At the r²SCAN+rVV10 level, Pm-3n V3Sn(100) on Pnma Ca2Ge(001) (remark: this method failed a lab check: work of separation) shows a work of separation per unit area of 1.87 J/m². At the r²SCAN+rVV10 level, hexagonal TaSi$_{2}$(10$\bar{1}$1)/fcc Cu(100) shows a work of separation per unit area of 3.22 J/m², a shortest interatomic distance across the interface of 2.26 Å and a CPD of -0.01 eV. At the r²SCAN+rVV10 level, trigonal Sb$_{2}$Te(0001)/cubic ZnTe(111)B (remark: this method failed a lab check: work of separation) shows a work of separation per unit area of 0.45 J/m². At the r²SCAN+rVV10 level, tetragonal TeO$_{2}$(110)/rhombohedral MgAl$_{2}$Se$_{4}$(0001) shows a work of separation per unit area of 0.17 J/m², a shortest interatomic distance across the interface of 3.47 Å and an interface dipole of 0.02 eV. At the r²SCAN+rVV10 level, body-centered cubic Nb(110)/hexagonal MoSe$_{2}$(0001) (remark: this method failed a lab check: work of separation) shows a work of separation per unit area of 1.53 J/m². According to r²SCAN+rVV10, monoclinic Ni$_{3}$Sn$_{4}$(100)/hexagonal Ta$_{4}$AlC$_{3}$(0001) has a work of separation per unit area of 3.58 J/m², a shortest interatomic distance across the interface of 2.52 Å and a CPD of -0.35 eV. According to r²SCAN+rVV10, cubic RuAl(100)/tetragonal TiAl$_{3}$(001) has a work of separation per unit area of 5.69 J/m², a shortest interatomic distance across the interface of 2.29 Å and a CPD of 0.19 eV. According to r²SCAN+rVV10, a Na(110) coating on C-terminated Ti$_{3}$AlC(111) has an interface separation energy of 1.54 J/m², a work of adhesion (capped at twice the metal surface energy) of 0.53 J/m², a contact angle θ of 0 degrees and a film–substrate separation of 1.74 Å.